First-principles data

1. 4H-SiC, C_Si, 4H polytype, charge state 0, C_3v symmetry: RPBE at r2SCAN's lattice average C–C bond length over 4 bonds to the defect C 1.668 Å
2. amorphous Si3N4 with 4.3 NH2 and 4.3 NH per nm², reaction [C3H6Cl2Si]H* + RuO4 → [C3H6Cl2Si]ORuO2(OH)* at a full inhibitor layer of trichloro(propyl)silane (bound by Si(nPr)Cl3 + H* → SiC3H7Cl2* + HCl; 2.6 per nm²), less one molecule per cell,, 1.16 nm² cell, gas at 10 Pa: transition-state theory on HSE06-D3(BJ)//r2SCAN+rVV10 (remark: not checked against measurements; from a constrained structure, not a true saddle; its edge-sharing tetrahedra may be unusually reactive; one patch of a glass that a learned potential made; the product can fall back, so it assumes a further step that takes 1 s; the slab has a lower form; with estimated vibrations) log10 of the net rate per site in s⁻¹ at 150 °C, ignoring competing reactions 0.3, log10 of the net rate per site in s⁻¹ at 250 °C, ignoring competing reactions 0.2, log10 of the net rate per site in s⁻¹ at 350 °C, ignoring competing reactions 0.1
3. the reaction RhCl(CO)2* + BH2* → Rh(CO)2* + BH2Cl* on Rh(211): harmonic transition-state theory on optB88-vdW//rev-vdW-DF2 (remark: the same calculation in rev-vdW-DF2 missed its lab check on barriers) log₁₀(k1/s⁻¹), forward step, per site with θ = 1 for each adsorbed reactant, T = 200 °C 3.5, log₁₀(k1/s⁻¹), forward step, per site with θ = 1 for each adsorbed reactant, T = 300 °C 5.1, log₁₀(k1/s⁻¹), forward step, per site with θ = 1 for each adsorbed reactant, T = 400 °C 6.2, log10 of the reverse reaction rate per site in s⁻¹ at unit coverages and 300 °C 7.9
4. bare Ru(0001) slab, reaction Ru(tmm)(CO)3 → Ru(tmm)(CO)2* + CO* (Ru(tmm)(CO)3 = tricarbonyl(trimethylenemethane)ruthenium) at a full inhibitor layer of C6H6 (bound by C6H6 → C6H6*; 2.5 per nm²), less one molecule per cell,, cell footprint 1.57 nm², gas pressure set to 10 Pa: transition-state theory on optB88-vdW//r2SCAN+rVV10 (remark: not checked against measurements; the product can fall back, so it assumes a further step that takes 1 s; with estimated vibrations) log10 of the net rate per site in s⁻¹ at 150 °C, ignoring competing reactions 3.4, log10 of the net rate per site in s⁻¹ at 250 °C, ignoring competing reactions 2.8, log10 of the net rate per site in s⁻¹ at 350 °C, ignoring competing reactions 2.4